Within r2SCAN, O-vacancy defect near the interface of an amorphous HfO$_{2}$ film on amorphous SiO$_{2}$ (0.6 Å into the amorphous HfO2 from interface 2, total charge +1, reaction: H in the O vacancy → the vacancy + H on a nearby anion) (remark: one path at one site in one model; an end point may not be fully relaxed; the end is hardly a minimum; more than one step, with one saddle converged; the path dips below its start; the products have a lower arrangement; only H's modes are counted, with one too many at the saddle; not checked against measurements) is found to have a zero-point correction to the forward barrier (with hydrogen) of -0.036 eV, a zero-point correction to the forward barrier (with deuterium) of -0.025 eV, a zero-point correction to the reverse barrier (with hydrogen) of -0.038 eV, a zero-point correction to the reverse barrier (with deuterium) of -0.027 eV, a zero-point correction to the reaction energy (with hydrogen) of 0.002 eV and a zero-point correction to the reaction energy (with deuterium) of 0.002 eV.
the gas-phase oxidative addition Ir(EtCp) + CH4 → IrH(EtCp)(CH3) was studied in transition-state theory with Eckart tunneling on ωB97M-V//ωB97X-D3(BJ) (remark: this method missed its lab check on rates; needs a change of spin, so may be far slower; overstated, as the saddle lies below the reactants; may be far slower at low pressure; strong spin-orbit coupling is left out), where its log10 of the reaction probability per collision (100 °C, singlet path, high-pressure limit) equals 0.0, its log10 of the reaction probability per collision (200 °C, singlet path, high-pressure limit) equals -0.1, its log10 of the reaction probability per collision (300 °C, singlet path, high-pressure limit) equals -0.6 and its log10 of the reaction probability per collision (400 °C, singlet path, high-pressure limit) equals -1.1.
Within CCSD(T)//ωB97X-D3(BJ), the gas-phase dissociative ionization e⁻ + Ge(O)Me2 → Ge(O)Me + CH3⁺ + 2 e⁻ (remark: not checked against measurements) is found to have a thermochemical threshold energy at 0 K of 12.72 eV.
A Zn atom occupying an Al lattice site in α-aluminium oxide (charge +1, spin 1, about C3 symmetry, nucleus: Al with 6 O at 1.84 to 1.96 Å, 1.9 Å from the atom with the most spin, mean of 3 alike) was studied in PBEsol on HSE06 geometries (remark: the sign means little, as η is near 1), where its quadrupole coupling eQVzz/h of ²⁷Al equals -2.13 MHz.
Within HSE06 on r2SCAN+rVV10 geometries, a 4-layer stack of BN in Ab Bc Ca Ab stacking (site order: bottom to top, uppercase = anion) (remark: not checked against measurements) is found to have a share of the conduction band minimum on layer 1 from the bottom of 6 %, a share of the conduction band minimum on layer 2 from the bottom of 22 %, a share of the conduction band minimum on layer 3 from the bottom of 41 % and a share of the conduction band minimum on layer 4 from the bottom of 31 %.
the gas-phase reaction Zn(SMe)2 → Zn(SMe) + SMe was studied in PBE0-D3(BJ), where its Zn-S distance to the leaving ligand in the reactant equals 2.143 Å, its total Wiberg-Mayer bond order to the leaving ligand equals 0.57, its relaxed force constant of the bond that breaks equals 217 N/m, its Bader charge on the leaving ligand in the reactant equals -0.42 e and its electronic dissociation energy to unrelaxed fragments equals 326 kJ/mol.
one excess H2O in molecular or dissociated (2 OH) form in a-InGaZnO$_{4}$ with its density lowered to 4.75 g/cm³ (at a site beside a void where it rests at charge 0 as two hydroxyls, with O bonded to Ga at 1.84 Å, In at 2.45 Å, and O bonded to Zn at 1.92 Å, In at 2.25 Å, Fermi level at the conduction band minimum, against water vapour) was studied in DD-PBE0 (remark: a learned potential made the glass; not checked against measurements, and a related check on crystals missed; without dispersion; one site in one model), where its formation energy (charge 0) equals -1.42 eV.
the gas-phase reaction SiI(NMe2)3 → SiI(NMe2)2 + NMe2 was studied in CCSD(T)//PBE0-D3(BJ) (remark: not checked against measurements), where its bond dissociation enthalpy at 298 K equals 402.2 kJ/mol.
inward diffusion of H at the Rh(111) surface (1.8 H atoms/nm², from its most stable site on the surface to that up to 2.15 Å deep) was studied in BEEF-vdW on rescaled rev-vdW-DF2 geometries, where its overall barrier (without zero-point energy) equals 0.72 eV.
A Ga atom (bonded to 4 O; 2.97 Å from the defect) at interstitial H (charge -1; as a hydroxyl; nearest metals Ga at 2.4 Å, Ga at 2.4 Å, In at 2.5 Å, In at 2.6 Å and Ga at 3.0 Å) in amorphous indium-gallium oxide (1:5 In:Ga) was studied in r2SCAN (remark: such values missed their lab check; a learned potential made the glass; metals trap two of the electrons, and in HSE06 such forms are almost never as stable as charge +1), where its quadrupole coupling C_Q of ⁷¹Ga equals 9.6 MHz and its field-gradient asymmetry η equals 0.54.
the aqueous cleavage of the Si-O bond of SiF2-O in the ring SiF2O(SiH2O)2 (a cluster model of strained SiO2) by H3PO4 (3 further explicit waters, etchant at 1 mol/L, associative path) was studied in r2SCAN-D4/SMD//B3LYP-D4 (remark: this method missed its lab check; the change with temperature is unreliable), where its log10 of the Eyring rate per bond in s⁻¹ (80 °C, 1 mol/L of etchant) equals 4.9 and its log10 of the Eyring rate per bond in s⁻¹ (160 °C, 1 mol/L of etchant) equals 4.5.
An H atom (neighbours In at 1.83 Å (which has 5 O), In at 2.01 Å (5 O); nearest O at 2.30 and 2.54 Å) at interstitial H (charge -1; as H on metal; nearest metals In at 1.8 Å, In at 2.0 Å, In at 2.9 Å, In at 3.0 Å and Ga at 3.0 Å) in amorphous phase of In-Ga-Zn-O with 4:1:1 cation stoichiometry was studied in LAK on r2SCAN geometries (remark: such values missed their lab check, which had only other elements; a learned potential made the glass; usually not the lowest form at this charge), where its quadrupole coupling C_Q of ²H equals 0.043 MHz and its field-gradient asymmetry η equals 0.51.
gaseous MoOF3⁻ (triplet, anion of: trifluorooxomolybdenum) was studied in B2GP-PLYP-D3(BJ)//ωB97X-D3(BJ) (remark: the singlet is spin-contaminated, so the true gap is probably about twice this), where its electronic energy of the singlet relative to the triplet equals 0.31 eV.
The etch reaction MnCl2(s) + Hhfac(g) → MnCl(hfac)(g) + HCl(g) of bulk MnCl2 (space group R-3m) was studied in rev-vdW-DF2//r2SCAN+rVV10 (remark: only r2SCAN+rVV10 has a lab check's verdict), where its overall reaction energy per atom removed equals 1.79 eV.
Within r2SCAN with semicore states, an O atom (bonded to 1 In and 2 Ga at 1.85 to 2.17 Å) in amorphous phase of In-Ga-Zn-O with 5:1:6 cation stoichiometry (defect-free, melt-quenched sample 3) (remark: such values missed their lab check; a learned potential made the glass) is found to have a quadrupole coupling C_Q of ¹⁷O of 5.68 MHz.
Within HSE06, a Zn vacancy defect paired with a H interstitial defect in zinc(II) oxide (q = 0, S = 1/2, approximately C1 symmetry) is found to have a net spin on all the H atoms of 0.00 electrons, a net spin on all the O atoms of 0.98 electrons and a net spin on all the Zn atoms of 0.02 electrons.
A Cl atom (bonded to 3 Ru of the surface) of reacted Cl2 (split into 2 × Cl (on Ru)) on Ru(0001)-(1×1)-H with H in all fcc hollows (θ = 0.99 nm⁻²) was studied in r2SCAN ΔSCF on r2SCAN+rVV10 geometries (remark: not checked against measurements; other products may be lower), where its core-level Cl 2p3/2 binding-energy shift (relative to Cl bonded to Cl in gaseous Cl2, after adding the adsorbate-free surface's work function) equals -4.33 eV, its initial-state part of the Cl 2p3/2 shift (relative to Cl bonded to Cl in gaseous Cl2, after adding the adsorbate-free surface's work function) equals -0.36 eV and its final-state (screening) part of the Cl 2p3/2 shift (relative to Cl bonded to Cl in gaseous Cl2, after adding the adsorbate-free surface's work function) equals -3.97 eV.
The step running along the [010] direction on the (100) facet of copper (space group Fm$\bar{3}$m, cubic) (1 ML high, unreconstructed) was studied in r2SCAN+rVV10 on rescaled PBEsol geometries (remark: not checked against measurements; not resolved from the numerical error), where its step-step repulsion coefficient A (in an energy per length of A/w² for terraces of width w) equals 102 meV Å.
Within BEEF-vdW on rescaled rev-vdW-DF2 geometries, substitutional Al on one Sc site 4.8 Å below the Sc-terminated ScSi(010) surface (axes c < a < b) (remark: the same calculation in rev-vdW-DF2 missed its lab check on pure metals; run without spin, though it may be magnetic) is found to have a substitution energy (Al taken from solid Al, Sc returned to solid Sc) of 2.41 eV.
Within ωB97M-V//ωB97X-D3(BJ), the gas-phase dissociative ionization e⁻ + Si3Cl8 → Si(SiCl3)Cl2 + SiCl3⁺ + 2 e⁻ (parent molecule: octachlorotrisilane) (remark: not checked against measurements) is found to have a thermochemical threshold energy at 0 K of 11.00 eV.
Within r2SCAN+rVV10//rev-vdW-DF2, the reaction Ru(C6H6)(chd)* → Ru(cyclo[CH2CHCHCHCHCH])(C6H6)* + H* on Ru/Si-terminated CsCl-type RuSi(110) (chd: 1,3-cyclohexadiene) (remark: the same calculation in rev-vdW-DF2 missed its lab check) is found to have an activation barrier from the adsorbed reactant of 0.62 eV and an energy of the transition state relative to the gas-phase reactant of -0.37 eV.
The reaction RuO3(OH)* + H2 → RuHO2(OH)2* on AlN(0001), with NH2 on three in four of the top Al atoms and NH3 on the rest, carrying the product of N-H* + RuO4 → N-RuO3(OH)* (cell footprint 1.00 nm²) was studied in optB88-vdW//r2SCAN+rVV10 (remark: not checked against measurements; the polar slab has an unscreened field; the reference surface relaxed to a lower form; the surface rearranged as it relaxed), where its transition-state energy (relative to the separated reactants) equals 2.04 eV and its largest barrier from a minimum on the path itself equals 2.13 eV.
Within r2SCAN, Mn on Zn's site at the coherent twin boundary on (111) in ZnTe (space group F-43m) (a rotation twin, charge 0) is found to have a Bader charge of Mn (on the site nearest the fault plane) of 0.97 e, a distance from Mn to its nearest atom (on the site nearest the fault plane) of 2.714 Å, a Bader charge of Mn (far from the fault) of 0.97 e, a distance from Mn to its nearest atom (far from the fault) of 2.711 Å and a relaxation volume (far from the fault) of 6.1 Å³.
Within r2SCAN+rVV10, a Rh adatom on bare GaN(10$\bar{1}$0) (unreacted adsorbed state) (remark: this method missed its lab check) is found to have a binding energy against the free atom (positive if bound) of 3.14 eV.
CHNH* → CNH* + H* on N/Ti-terminated TiN(100) was studied in rev-vdW-DF2 (remark: not checked against measurements), where its reaction energy (each species adsorbed separately) equals 1.18 eV.
the reaction SiBr* → Br* + Si* on Si-terminated hexagonal MoSi2(10-11) was studied in harmonic transition-state theory on rev-vdW-DF2 (remark: this method missed its lab check on barriers), where its log10 of the forward rate constant in s⁻¹ (200 °C) equals 6.8, its log10 of the forward rate constant in s⁻¹ (300 °C) equals 7.8 and its log10 of the forward rate constant in s⁻¹ (400 °C) equals 8.5.
Within rev-vdW-DF2, SiH$_{4}$* on Si-terminated C54-TiSi$_{2}$(111) with 4.4 preadsorbed CH$_{3}$CH(CH$_{3}$)O* per nm² (1.36 nm² of surface per periodic cell) (remark: the surface itself rearranges; the layer rearranges into a lower form than its reference; an adsorbed state may be short-lived; it may split as it lands; the search may have missed a lower arrangement of the layer) is found to have a Si-H bond length within the adsorbate of 1.49 Å.
Within HSE06-D3//r2SCAN+rVV10, adsorption of HfCl$_{4}$ on GaAs(100)-(2×2) with As–As dimers, each bonded to one H (adsorbed without dissociation, 0.78/nm²) (remark: not checked against measurements) is found to have an adsorption energy (negative if bound) of -1.24 eV.
Within r2SCAN, a Zn atom (neighbours O at 1.82 and 1.97 Å; nearest metal Ga at 2.58 Å; 1.52 Å from the defect) with the most spin in its sphere at an O vacancy (charge +1; the missing O was bonded to 1 Ga and 2 Zn; nearest metals Zn at 1.5 Å, Ga at 2.0 Å, Zn at 2.8 Å, Ga at 3.0 Å and Zn at 3.1 Å) in amorphous Ga-Zn oxide (Ga:Zn = 2:1) (remark: a learned potential made the glass; this form is never the stable one in HSE06) is found to have a net s spin on the atom (in its PAW sphere) of 0.083 electrons, a net p spin on the atom (in its PAW sphere) of 0.070 electrons and a net d spin on the atom (in its PAW sphere) of 0.017 electrons.
gaseous BCl2(OiPr) (name: dichloro(isopropoxy)borane) was studied in ωB97M-V without VV10//ωB97X-D3(BJ) (remark: not checked against measurements), where its mean static electronic polarizability equals 12.5 Å³.
Within HSE06, Sn on W's site in 2H-WSe2 (space group P63/mmc) (remark: a charge may not be stable) is found to have a highest stable charge of 1 e.
Within rev-vdW-DF2, Rh(Me-amd)(CO)2 adsorbed on Al/Rh-terminated RhAl(110) (Me-amd: N,N'-dimethylacetamidinate) is found to have a zero-point energy change on adsorption of 0 eV, a net Bader charge on the adsorbate of -1.16 e, a work function change on adsorption (one adsorbate per 1.77 nm²) of -0.68 eV and a highest harmonic wavenumber of the adsorbate of 3068 cm-1.